{"formula": "SiH3CH3 adsorbate on a C54-type TiSi2(111) slab with Si termination and 1.7 preadsorbed C6H6 per nm²", "case": "lateral cell area: 1.82 nm²", "xc": "rev-vdW-DF2", "remark": "an adsorbed state may be short-lived", "length of the longest Si-H bond within the adsorbed species [Å]": 1.89}
{"formula": "SiH4 on the Si-terminated CoSi2(111) surface bearing 0.7 1,4-diisopropyl-1,4-diazabutadiene ligands per nm²", "case": "1.49 nm² cell, iPr-dad: 1,4-diisopropyl-1,4-diazabutadiene", "xc": "rev-vdW-DF2", "length of the longest Si-H bond within the adsorbed species [Å]": 1.50}
{"formula": "SiH4 adsorbed on Si-terminated PtSi(011) (axes b < a < c) precovered with 5.1 F per nm²", "case": "1.58 nm² cell", "xc": "rev-vdW-DF2", "remark": "it may split as it lands", "length of the longest Si-H bond within the adsorbed species [Å]": 1.54}